[HSE06-D3(BJ)//r2SCAN+rVV10] clean GaSb(110), neutral B atom on Ga's site, 1.58 nm² cell (remark: r2SCAN+rVV10 missed its lab check): segregation energy from the 6th layer to the outermost layer, negative when segregation is favoured = 0.06 eV, segregation energy from the 6th to the 2nd atomic layer, negative if favorable = -0.12 eV, segregation energy from the sixth atomic layer to the third atomic layer, negative if favourable = -0.07 eV, segregation energy to the 4th atomic layer from the 6th (negative = energetically favored) = -0.02 eV
[ωB97X-D3(BJ)] the gas-phase protolysis Ru(acac)2(CO)2 + HCOOH → Ru(HCOO)(acac)(CO)2 + Hacac, Hacac: acetylacetone (enol), acac: acetylacetonate: 298 K reaction entropy at 1 bar = 21.2 J/(mol K), reaction zero-point energy change ΔE_ZPE = 0.5 kJ/mol
[DD-PBE0 on HSE06 geometries] diamond cubic Si (Fd-3m), Sn on Si's site next to Te on Si's site, charge +1, spin 1/2, about C3v symmetry, nucleus: Si with 4 Si at 2.35 to 2.36 Å, 4.49 Å from the atom with the most spin, mean of 3 alike (remark: probably depends on the cell's size; the isotropic part lacks core polarization): Fermi-contact hyperfine coupling a for silicon-29 = -13.9 MHz, anisotropic ²⁹Si hyperfine constant b (A∥ = a + 2b) = -0.10 MHz
[harmonic transition-state theory on r2SCAN+rVV10//rev-vdW-DF2] reaction Al(MeCp)I* → Al(MeCp)* + I* on Al-terminated D023-ZrAl3(110) (remark: the same calculation in rev-vdW-DF2 missed its lab check on barriers; no saddle was found on the path): base-10 logarithm of the per-site reverse rate constant in s⁻¹ at 300 °C and unit coverages = 11.1
[vdW-DF2] HBr adsorbed on the clean IrO2(110) surface, coverage 0.83 per nm², reacted: split into Br (on Ir) and H (on O), 1 Br-H bond opened (remark: the thin slab distorts): length of the shortest adsorbate-to-surface Br-Ir bond = 2.51 Å
[PBEsol at r2SCAN's lattice] GaN, Be–vacancy defect pair (BeGa–VN), charge 0, C3v symmetry: interatomic distance d_Be–N from the defect Be, averaged over 3 adjacent N atoms = 1.713 Å
[r2SCAN molecular dynamics] pristine Cu(111) after an uptake of 6.1 H atoms nm⁻², recoil ejection of Cu from the surface, kick along the outward normal to the Cu atom, which has 9 Cu-Cu and 2 Cu-H bonds to the surface and lies 0.94 Å below the highest atom, 0.66 nm² cell at 0 K, one trajectory after a recoil of 5.279 eV, the departing fragment being the kicked atoms with any ligands that hung on them, less any that have broken away: magnetic moment within the departing fragment's atomic spheres at 13.99 fs = 0.00 μB, magnetic moment within the departing fragment's atomic spheres at 27.19 fs = 0.00 μB, magnetic moment within the departing fragment's atomic spheres at 40.39 fs = 0.00 μB, magnetic moment within the departing fragment's atomic spheres at 55.79 fs = 0.00 μB, magnetic moment within the departing fragment's atomic spheres at 73.39 fs = 0.00 μB, magnetic moment within the departing fragment's atomic spheres at 99.79 fs = 0.00 μB
[r2SCAN+rVV10//rev-vdW-DF2] elementary step MoOF4* → MoOF3* + F* on O-covered Mo(110) with 10.7 preadsorbed O atoms per nm², 1.12 nm² cell (remark: this method puts whole depositions too far uphill; the layer rearranges into a higher form than its reference, and a lower one may exist; an adsorbed state may be short-lived; the layer has a lower arrangement that the search missed): reaction energy E_rxn, non-interacting separate adsorbates = -0.93 eV
[r2SCAN meta-GGA] an extra Nb atom in amorphous W64B20N16, relaxed from the largest voids, mean over sites (remark: a learned potential made the glass): Bader charge of Nb at the transition state of the easiest hop = 1.10 e, Bader atomic volume of Nb at the saddle point of the lowest-barrier jump = 13.2 Å³, magnetic moment of Nb at the saddle point of the lowest-barrier hop = 0 μB, first-neighbor distance of Nb at the saddle of the hop with the lowest activation energy = 2.13 Å
[DD-r2SCAN] theta-Al2O3, N–vacancy defect pair (NO–VO), in the lowest form on its migration path (remark: a rival form or path lies close; not checked against measurements): defect relaxation volume in charge state -1 at EF = E_VBM = 1.6 Å³, relaxation volume in charge state -1 with the Fermi level at the conduction band minimum = -5.6 Å³
[transition-state theory on RPBE//r2SCAN+rVV10] (101) surface of α-cristobalite SiO2 with 4.9 Q³ silanols per nm², reaction O-Al(OH)(OiPr)* + H2O → O-Al(OH)2* + iPrOH (co-reactant's ligand exchange; following O-H* + AlMe2(OiPr) → O-AlMe(OiPr)* + CH4 and then O-AlMe(OiPr)* + H2O → O-Al(OH)(OiPr)* + CH4; the grafted Al is bonded to one O and one OH of the surface), 1.63 nm² cell (remark: r2SCAN+rVV10 missed its lab check on barriers; the products lie above the transition state): log10(kf/s⁻¹) at 100 °C starting from the adsorbed pre-reaction complex = 10.9, log10(kf/s⁻¹) at 200 °C starting from the adsorbed pre-reaction complex = 11.3, log10(kf/s⁻¹) at 300 °C starting from the adsorbed pre-reaction complex = 11.5, log10(kf/s⁻¹) at 400 °C starting from the adsorbed pre-reaction complex = 11.7
[r2SCAN meta-GGA] alpha-SnO, O vacancy (VO), net spin 0 μB at charge +2 and 1 μB at charge +1 (remark: one charge is never the lowest (negative U); the carrier changes its orbital on the way; from an extrapolated curve; such barriers missed their lab check, and real ones can be far lower): nonradiative electron capture barrier in the Marcus approximation, charge state +2 before capture = 0.04 eV, ΔEb for h⁺ capture (Marcus), initial charge state +1 = 0.09 eV
[binary-encounter-Bethe (BEB) theory on G0W0 levels//ωB97X-D3(BJ)] gaseous ZrCl(NH2)3, name: triamidochlorozirconium (remark: not checked against measurements): electron-impact ionisation rate coefficient for Maxwellian electrons at kT = 2 eV = 5.4e-16 m³/s, electron-impact ionisation rate coefficient for Maxwellian electrons at kT = 3 eV = 4.2e-15 m³/s, electron-impact ionisation rate coefficient for Maxwellian electrons at kT = 5 eV = 2.6e-14 m³/s, electron-impact ionisation rate coefficient for Maxwellian electrons at kT = 10 eV = 1.3e-13 m³/s
[harmonic transition-state theory on RPBE//rev-vdW-DF2] cyclo[CH(SiH3)CHCHCHCH]* -> (C5H5)* + SiH3* on Si-terminated ZrSi2(021), cell axes c < a < b: log10 of the forward rate coefficient in s⁻¹ at 200 °C = 4.2, log10 of the forward rate coefficient in s⁻¹ at 300 °C = 5.6, log10 of the forward rate coefficient in s⁻¹ at 400 °C = 6.7, base-10 logarithm of the per-site reverse rate constant in s⁻¹ at 300 °C and unit coverages = -1.3, base-10 logarithm of the reactive sticking coefficient at 300 °C = -12.7
[r2SCAN+rVV10 on rev-vdW-DF2 geometries] clean RuAl(110) surface, ordered monolayer of the thiol C12H23F3S (R-SH → RS* + ½ H2, R = 12,12,12-trifluorododecyl) (remark: not checked against measurements; r2SCAN+rVV10's magnetism here may be an artefact; a small difference, which magnifies errors): energy change per molecule added on taking the packing density from 3.19 to 3.99 per nm² (negative if energy is released) = -3.8 eV
[optB88-vdW//rev-vdW-DF2] Ru(PhEt)(chd) adsorbed on Ru(10-15) precovered with 5.9 NH per nm², 1.69 nm² cell, PhEt: ethylbenzene, chd: 1,3-cyclohexadiene (remark: the same calculation in rev-vdW-DF2 missed its lab check on clean surfaces; a bond is so stretched that an adsorbate may be little more than its pieces; the layer rearranges into a higher form than its reference, and a lower one may exist; an adsorbate's ring lies on the surface, and has nearly left its metal; it may split as it lands; the search may have missed a lower arrangement of the layer): adsorption energy ΔE_ads (exothermic negative) = -2.87 eV
[r2SCAN-D4//ωB97X-D3(BJ)] the gas-phase dissociative ionization e⁻ + Fe(CO)3(thf) → Fe(CO)3 + THF⁺ + 2 e⁻, thf: tetrahydrofuran (remark: not checked against measurements): 0 K thermochemical threshold energy = 10.05 eV
[rev-vdW-DF2] reaction NiCp(NO)* → Ni(cyclo[CCHCHCHCH])(NO)* + H* on Al/Ni-terminated NiAl(110) precovered with 22.4 Ni per nm², 0.94 nm² cell (remark: this method missed its lab check on clean surfaces' barriers; the surface itself rearranges; the layer rearranges into a higher form than its reference, and a lower one may exist; it binds differently on the clean surface): difference in gas-referenced transition-state energy between the covered and clean surfaces (covered − clean) = -2.06 eV
[harmonic transition-state theory on r2SCAN+rVV10//rev-vdW-DF2] reaction Rh(MeCp)(chd)* → Rh(MeCp)* + chd* on Rh(100), chd: 1,3-cyclohexadiene (remark: the same calculation in rev-vdW-DF2 missed its lab check on barriers; a ligand is bound by another atom than usual; an adsorbate's ring lies on the surface, and has nearly left its metal; the path may rise further; only an estimate, as no saddle converged): base-10 logarithm of the per-site reverse rate constant in s⁻¹ at 300 °C and unit coverages = -18.1
[transition-state theory on PBEsol with r2SCAN+rVV10's prefactor] a single Ru adatom at a close-packed step of Pt(100) (remark: the same calculation in r2SCAN+rVV10 missed its lab check on barriers): k_terrace per path for hopping (T = 25 °C) = 2.6e-10 s⁻¹, k_terrace per path for hopping (T = 100 °C) = 7.1e-06 s⁻¹, k_terrace per path for hopping (T = 250 °C) = 0.82 s⁻¹, k_terrace per path for hopping (T = 400 °C) = 520 s⁻¹
[ωB97M-V/SMD//B3LYP-D4] rupture of the boron–oxygen bond of B(OH)2–OSi(OH)3, a molecular model of borosilicate glass, through H3O⁺-mediated acid hydrolysis in water, 6 further explicit waters, etchant at 1 mol/L, associative path (remark: this method missed its lab check; probably too high, as the hydronium must stay beside the bond): largest free energy barrier at 25 °C measured from the reactants or any preceding minimum = 53.0 kJ/mol, log10 of the per-bond transition state theory rate in s⁻¹ at 25 °C in 1 M etchant = 3.5, log k2 (Eyring, per bond, k2 in M⁻¹ s⁻¹, 25 °C, infinite dilution) = 3.5
[HSE06 hybrid DFT] cubic MgZn3Se4 (P-43m), interstitial Au atom (Au_i), an ordered alloy (remark: a lower state may be missing; a further charge may be stable; this method missed its lab check): max. stable charge state q = 1 e, lowest stable charge state q = -1 e
[rev-vdW-DF2] HfHCp adsorbed on Hf/N-terminated HfN(100): intramolecular Hf–H bond length of the adsorbed species = 1.99 Å
[HSE06 on r2SCAN+rVV10 geometries] (Li, Ti) co-doped layered hexagonal AlN with 2.08% Li and 4.17% Ti on the cation sites, layers held flat, stress-free, one quasi-random Al45Ti2LiN48 cell (remark: not checked against measurements): valence band top measured from that of the wurtzite phase, using anion alignment = 0.44 eV, ΔCBM vs. wurtzite, anion alignment = -0.09 eV